DFT results

BiSbCl6, sheet by WC -> IP 7.10 eV
PbO, sheet, uniaxially strained in-plane by -3%, normal to a shortest lattice vector by HSE06@PBE -> IP 5.40 eV
BiSbSeTe2, sheet by PW91 -> IP 5.06 eV
CdZnBr4, sheet, on the lattice of CdZnCl4 by PBEsol+D3(BJ) -> IP 6.46 eV
MgAl2S4, sheet by HSE06@PBE -> IP 6.03 eV
GeSe, sheet, biaxially strained in plane by -1.5% by RPBE -> IP 3.79 eV
ordered HfS0.5Se1.5, sheet by PBEsol -> IP 5.55 eV
CaZnCl4, sheet by PBE -> IP 7.94 eV
ordered Hf0.5Zr0.5S2, sheet, biaxially strained in plane by +3% by r2SCAN -> IP 6.94 eV
P, sheet by RPBE -> IP 5.04 eV
Sn3SSe5, sheet by revPBE (remark: doubtful) -> IP 5.83 eV
HfS2, sheet, biaxially strained in plane by +3% by PBE -> IP 6.59 eV